| Crystal | Case | Theory | Remark | Enthalpy at 298 K relative to the separated reactants [kJ/mol] |
|---|---|---|---|---|
| product complex of the gas-phase reaction Ru(EtCp)(dmpd) + Si(NH2)4 → Ru(NHSi(NH2)3)(dmpd) + EtCpH | singlet; second reactant: a molecular model of an amino group; surface modeled: silicon nitride; EtCpH: 1-ethylcyclopentadiene, dmpd: 2,4-dimethylpentadienyl | r²SCAN-D4//ωB97X-D3(BJ) | not checked against measurements | 101.7 |
| intermediate in the gas-phase ligand-exchange reaction AlH(CH$_{3}$)$_{2}$ + AlI$_{3}$ → AlH(CH$_{3}$)I + Al(CH$_{3}$)I$_{2}$ | on the singlet surface, new bonds made with the old ones still present | r²SCAN-D4//ωB97X-D3(BJ) | not checked against measurements | -100.5 |
| reactant-side complex (gas-phase insertion, TaCl$_{5}$ + SiCl$_{2}$ → Ta(SiCl$_{3}$)Cl$_{4}$) | multiplicity: singlet | PBE0-D3(BJ)//ωB97X-D3(BJ) | not checked against measurements | -56.1 |
| reactant-side complex (gas-phase insertion, In(CH$_{3}$)$_{3}$ + SiH$_{2}$ → In(SiH$_{2}$CH$_{3}$)(CH$_{3}$)$_{2}$) | multiplicity: singlet | PBE0-D3(BJ)//ωB97X-D3(BJ) | not checked against measurements | -44.6 |